Task: estimate the HSE06-D3(BJ)//r2SCAN+rVV10 result for the ligand transfer F* + SiBr4 → Br* + SiFBr3, which hands Br to a top Zn atom (originally bonded to 5 F) on (110) surface of ZnF₂ (surface unit cell of 1.65 nm²) (remark: not checked against measurements).
Answer: energy of the most stable bound state found, relative to the separated reactants -1.77 eV and energy change from the most tightly bound state found to the separated products 0.86 eV

Task: estimate the RPBE//r2SCAN+rVV10 result for the ligand transfer F* + ZrCl4 → Cl* + ZrFCl3, which hands Cl to a top Li atom (originally bonded to 5 F) on (100) surface of LiF (surface unit cell of 1.18 nm²) (remark: not checked against measurements).
Answer: energy of the most stable bound state found, relative to the separated reactants 0.23 eV and energy change from the most tightly bound state found to the separated products -0.03 eV